{"compound": "Zn₂SnO₄ (P₄₁₂₂) containing 7.7×10²⁰ cm⁻³ substitutional Ti on Zn sites (3.12% site fraction)", "system": "ordered array of neutral impurities, 6 nearest-neighbor O, pure host's r2SCAN lattice, spin-orbit coupling neglected", "method": "TASK on r2SCAN geometries", "remark": "the same calculation in HSE06 missed its lab check", "calculated change in the band gap (undoped host with as many electrons in jellium) [eV]": -0.028, "rise of the absorption edge (undoped host with as many electrons in jellium) [eV]": 0.858, "optical effective mass (undoped host with as many electrons in jellium) [m_e]": 0.414, "unscreened plasma energy (undoped host with as many electrons in jellium) [eV]": 1.60}